First-principles data

spinel Mg2GeO4, uniaxial strain ∥ [001]: +3% by rigid-ion Morse (force field) => energy relative to the unstrained cell 4.794 meV/atom, uniaxial stress, positive in tension 4.875 GPa
Y10PN (P2/m), +2% isotropic strain within the (001) plane by PET-OMat-S (machine-learned potential) => energy relative to the unstrained cell 7.259 meV/atom, mean in-plane stress, positive in tension 1.971 GPa
AlB2-type YSi2, +3.6% strain along the [1-100] axis, no transverse cell relaxation by HISS => lowest optical phonon at the zone centre (negative if imaginary) 115.4 cm⁻¹
Na3AgCl3Br (Pm-3m) by DD-r2SCANH => calculated band gap 5.1 eV